Within r²SCAN, hexagonal Cs2NaP (P63/mmc, No. 194) is found to have an electron effective mass of 0.20 mₑ.

Within rVV10, TiSn3S4Se4 (P3m1) (remark: doubtful: the gap is so narrow that the bands may be inverted) is found to have an electron effective mass of 0.81 mₑ.

Li4Sr3Sn2N6 (C2/m) was studied in AM05, where its electron effective mass equals 0.24 mₑ.

cubic barium aluminum tantalate (Fm-3m, No. 225) was studied in GGA-PBEsol, where its electron effective mass equals 0.84 mₑ.

Within HSEsol, tetragonal Mg4Bi2O (I4/mmm, No. 139) is found to have an electron effective mass of 0.22 mₑ.

Within r²SCAN, tetragonal Li2HgSiTe4 (I-42m, No. 121) is found to have an electron effective mass of 0.15 mₑ.

trigonal RbMgTeI (P3m1, No. 156) was studied in r²SCAN, where its electron effective mass equals 0.25 mₑ.

Within r2SCAN+rVV10+SOC, Ge4SSeTe2 (R3m) (remark: doubtful: the gap is so narrow that the bands may be inverted) is found to have an electron effective mass of 0.21 mₑ.

monoclinic HgPb3S2Te2 (Cm, No. 8) was studied in HSE, where its electron effective mass equals 0.18 mₑ.

Within GAM, triclinic CrBr2Cl (P1, No. 1) (remark: doubtful) is found to have an electron effective mass of 3.17 mₑ.

rhombohedral Be3Zn2Se5 (R3m, No. 160) was studied in r²SCAN, where its electron effective mass equals 0.37 mₑ.

chalcopyrite silver gallium telluride was studied in DFT-LDA (remark: doubtful: the gap is so narrow that the bands may be inverted), where its electron effective mass equals 0.03 mₑ.

Within optB88-vdW, monoclinic MgCdHg2S4 (Pm, No. 6) is found to have an electron effective mass of 0.10 mₑ.

Within GGA-PBEsol, tetragonal CsNaCdS2 (I-4m2, No. 119) is found to have an electron effective mass of 0.24 mₑ.

rhombohedral Mg4N2ClI (R-3m, No. 166) was studied in r²SCAN, where its electron effective mass equals 0.23 mₑ.

Within r²SCAN, tetragonal AuIn4AlTe8 (P-42m, No. 111) is found to have an electron effective mass of 0.12 mₑ.